ordered Mg0.75Cd0.25Te in P-43m, I atom occupying a Te lattice site, ordered phase of the alloy
functional: HSE06
remark: a further charge may be stable; this method missed its lab check
q_max (stable charge states): 1 e
minimum stable charge state: -1 e

third intermediate in the aqueous cleavage of the Si-N bond of Si(NH2)F2-N(SiH3)2 (a cluster model of silicon nitride) by H3PO4 with H3O⁺, 3 further explicit waters, etchant at 1 mol/L, its parts already together, associative path; at this point: adduct
functional: B3LYP-D4/C-PCM
Si–N(leaving group) distance: 1.940 Å

amorphous Si3N4 with 4.3 F and 4.3 NH per nm², etch step ClF3(g) → ClF2 (on a further N) + F (on the site's own Si), with none of the surface's bonds parted (the first reaction of ClF3 near the Si-N back bond of (*N)SiF3; once the site has reacted with 2 HF), at a site with one Si that starts bonded to F at 1.57, F at 1.58, F at 1.58 and N at 1.67 Å, 1.16 nm² cell
functional: HSE06-D3(BJ)//r2SCAN+rVV10
remark: its edge-sharing tetrahedra may be unusually reactive; one patch of a glass that a learned potential made; one site of one small amorphous model; the product is barely a minimum; the surface is metastable, as it has a lower form
theoretical post-reaction thin-slab bandgap (products adsorbed, surface states included): 3.14 eV

cubic BAs, Cr atom occupying a B lattice site, net spin moment: 2 μB for charge +1, 3 μB for charge 0
functional: HISS
remark: may be a broken-symmetry spin state; such values missed their lab check
emission FWHM at 0 K for electron capture in charge state +1: 0.12 eV

amorphous InGaZnO4, O atom (bonded to 1 In, 1 Ga and 2 Zn; 3.17 Å from the defect) at an O vacancy with one H 4.0 Å away (charge -1; as H on metal; the missing O was bonded to 1 In, 1 Ga and 1 Zn; the metals nearest to the vacant site are Ga at 1.4 Å, In at 1.7 Å, Zn at 2.2 Å, Zn at 3.3 Å and In at 3.5 Å)
functional: HSE06 on r2SCAN geometries
remark: such values missed their lab check; a learned potential made the glass; metals trap two of the electrons, and in HSE06 such forms are almost never as stable as charge +1
oxygen-17 quadrupolar coupling C_Q: 3.36 MHz

potassium in place of an tantalum atom in amorphous Ta39Al14N47, averaged over sites
functional: PBEsol on r2SCAN geometries
remark: not checked against measurements; a learned potential made the glass; other atoms move most in some hops; some hops don't start from their lowest state; sites were chosen for an easy hop of the host's atom
migration energy for exchange with a neighbouring Ta vacancy: 0.49 eV

B at a subsurface interstitial site of the N-terminated ε-phase TaN(10-11) surface, 1.2 boron atoms per nm², in the most stable of the sites lying 2.15 to 4.3 Å under the surface
functional: r2SCAN+rVV10 on rescaled rev-vdW-DF2 geometries
remark: the same calculation in rev-vdW-DF2 missed its lab check on pure metals
incorporation energy of B with μ_B = E(BH3) − 3/2 E(H2) (gas-phase molecules, negative when exothermic): 3.25 eV
energy referenced to boron adsorbed on the surface: 3.62 eV

gallium zinc oxide (amorphous, 2 Ga per 1 Zn), O atom (bonded to 2 Ga and 1 Zn; 3.88 Å from the defect) at an O vacancy with one H 3.6 Å away (charge -1; as H on metal; the missing O was bonded to 2 Ga and 1 Zn; the metals nearest to the vacant site are Ga at 1.5 Å, Ga at 1.6 Å, Zn at 2.1 Å, Ga at 3.2 Å and Ga at 3.2 Å)
functional: r²SCAN
remark: such values missed their lab check; a learned potential made the glass; metals trap two of the electrons; includes a lasting rearrangement of the glass
oxygen-17 quadrupolar coupling C_Q: 5.51 MHz
electric-field-gradient (EFG) asymmetry η: 0.06

polar orthorhombic (Pca21) HfO2 with Sc on 6.25% of the cation sites and compensating vacancies on 1.56% of the O sites, ε = 0% (biaxial), (001) film, Hf30Sc2O63 SQS supercell, uniform P reversal along the tetragonal-mediated path
functional: r2SCAN+rVV10
mean anion travel with respect to the cation sublattice: 0.543 Å
effective charge per anion over the polarisation reversal path: -1.95 e

α-quartz SiO2, complex of the Cu interstitial and a C atom occupying an O lattice site, charge +2, spin 1/2, about C1 symmetry, nucleus: O with 2 Si at 1.69 to 1.70 Å and 1 Cu at 1.89 Å, 3.24 Å from the atom with the most spin
functional: PBEsol on HSE06 geometries
remark: may be spin-contaminated
¹⁷O Fermi contact term: 1.53 MHz
axial component of the ¹⁷O hyperfine tensor, (A∥ − A_iso)/2: 0.93 MHz
¹⁷O nuclear quadrupole coupling e²Qq/h: 5.64 MHz
atomic spin population (Voronoi partitioning): -0.005 electrons

indium gallium oxide (amorphous, 1 In per 2 Ga), O atom (bonded to 2 In and 1 Ga; 2.77 Å from the defect) at an O vacancy (charge 0; the missing O was bonded to 2 Ga; nearest metals Ga at 1.6 Å, Ga at 1.7 Å, Ga at 2.6 Å, In at 3.3 Å and In at 3.5 Å)
functional: LAK on r2SCAN geometries
remark: such values missed their lab check; a learned potential made the glass
oxygen-17 quadrupolar coupling C_Q: 4.80 MHz

an O vacancy with added N near the interface of amorphous HfO2 on amorphous SiO2 (model 2), 0.3 Å into the amorphous HfO2 from interface 1
functional: HSE06
remark: one site in one model
total spin magnetic moment (q = 0): 1 μB
d_min of the N atom (bond to Si, q = 0): 1.719 Å
IAO partial charge on N (charge state 0): -0.78 e
peak single-atom spin from Hirshfeld population analysis, on N, in the 0 charge state: 0.75 μB